DFT results

N abstraction from N2O* forming NO* and N* on Rh(111) functionalized with 1.9 acac per nm², 1.57 nm² cell, acac: acetylacetonate | RPBE//rev-vdW-DF2 | Ea of the reverse step, with the products adsorbed apart as the reference 2.15 eV | transition-state energy referenced to the vapor-phase reactant 0.75 eV
the reaction NiCl2* → NiCl* + Cl* on Si-terminated NiSi2(111) precovered with 15.6 Si per nm², 1.15 nm² cell | optB88-vdW//rev-vdW-DF2 (remark: the same calculation in rev-vdW-DF2 missed its lab check on clean surfaces' barriers; an adsorbed state may be short-lived) | Ea of the reverse step, with the products adsorbed apart as the reference 0.42 eV
transfer of one chlorine atom from SiHCl3* to the surface, leaving SiHCl2*, on NiSi(111) (Ni/Si-terminated, 8.6 preadsorbed CO/nm²), supercell area of 1.16 nm² | optB88-vdW//rev-vdW-DF2 (remark: the same calculation in rev-vdW-DF2 missed its lab check on clean surfaces' barriers; the surface itself rearranges; the layer rearranges into a higher form than its reference, and a lower one may exist; the barrier may be too high, as the path starts above the reactants' lowest state; further bonds break past the saddle) | Ea of the reverse step, with the products adsorbed apart as the reference 2.53 eV
decomposition of Si3H8* to SiH3SiHSiH3* + H* over silicon-terminated NbSi2(10-12) with preadsorbed iodine (5.2 atoms/nm²), supercell area of 1.53 nm² | r2SCAN+rVV10//rev-vdW-DF2 (remark: the same calculation in rev-vdW-DF2 missed its lab check on clean surfaces' barriers; the surface itself rearranges; the layer rearranges into a higher form than its reference, and a lower one may exist) | Ea of the reverse step, with the products adsorbed apart as the reference 0.88 eV
reaction Al(CH3)3* → Al(CH3)2* + CH3* on Al/Sc-terminated Al3Sc(111) precovered with 3.0 (Cp) per nm², supercell area of 2.03 nm² | RPBE//rev-vdW-DF2 (remark: the surface itself rearranges; may include a further rebuilding of the surface) | Ea of the reverse step, with the products adsorbed apart as the reference 1.22 eV | transition-state energy referenced to the vapor-phase reactant 1.69 eV
the reaction SiH3CH3* → CH3* + SiH3* on Si-terminated IrSi(011) (axes b < a < c) precovered with 4.4 PF3 per nm², 1.57 nm² cell | rev-vdW-DF2 (remark: this method missed its lab check on clean surfaces' barriers; an adsorbed state may be short-lived) | Ea of the reverse step, with the products adsorbed apart as the reference 2.33 eV
SiH3Cl* → SiH3* + Cl* over RuSi(110) in the CsCl structure type, Ru/Si-terminated, carrying 16.5 Ru/nm², supercell area of 0.97 nm² | rev-vdW-DF2 (remark: this method missed its lab check on clean surfaces' barriers; the surface itself rearranges; the program warned about an electronic state; only an estimate, as no saddle converged; a reactant or product has no intact minimum) | Ea of the reverse step, with the products adsorbed apart as the reference 3.15 eV | transition-state energy referenced to the vapor-phase reactant -0.20 eV
the reaction H2O* → OH* + H* on Ru(10-15) precovered with 5.9 C2H5 per nm², 1.35 nm² cell | r2SCAN+rVV10//rev-vdW-DF2 (remark: the same calculation in rev-vdW-DF2 missed its lab check on clean surfaces' barriers; the layer rearranges into a lower form than its reference; the layer has a lower arrangement that the search missed; the search may have missed a lower arrangement of the layer) | Ea of the reverse step, with the products adsorbed apart as the reference 1.34 eV